{"compound": "peroxide defect formed by hole self-trapping (charge state +2) in a-InGaZnO4 (cooling rate 270 K/ps)", "system": "on atoms within a few Å of an O site at the VBM, initially bonded to Ga (1.86 Å), Zn (1.93 Å) and In (2.09 Å)", "method": "HSE06 (relaxed in HSE06)", "remark": "a learned potential made the glass; not checked against measurements, and a related check on crystals missed; one site in one model", "correlation energy U [eV]": -0.43}
{"compound": "Pca21-phase HfO2 doped with 12.5% Y and 6.25% Ti (cation-site basis) and containing 3.12% compensating O vacancies (O-site basis)", "system": "at zero stress, single quasirandom Hf26Y4Ti2O62 supercell without domain walls, tensor axes: 1 long axis, 3 along P (P = 0 in fluorite)", "method": "r²SCAN+rVV10", "remark": "not checked against measurements; the polar phase is strongly distorted", "d33 piezoelectric coefficient [pm/V]": -1.0, "d31 piezoelectric coefficient [pm/V]": -1.0, "d32 piezoelectric coefficient [pm/V]": -0.8, "d15 piezoelectric coefficient [pm/V]": 0.2, "d24 piezoelectric coefficient [pm/V]": 9.1, "thin-film piezoelectric coefficient d33,f along c, substrate-clamped [pm/V]": -1.60}